{"formula": "Ge2CO2", "sg": "I-4m2", "xc": "r2SCAN+rVV10", "average volume per atom [Å³/atom]": 11.8}
{"formula": "ScAlN2", "sg": "P3m1", "case": "at 10 GPa", "xc": "GGA-PBEsol", "a [Å]": 3.460, "c [Å]": 4.262, "D_calc [g/cm3]": 3.757, "⟨d_NN⟩ [Å]": 1.997, "distance from scandium to the closest atom in its first coordination shell [Å]": 1.997, "longest Sc bond length in the first coordination shell [Å]": 2.130}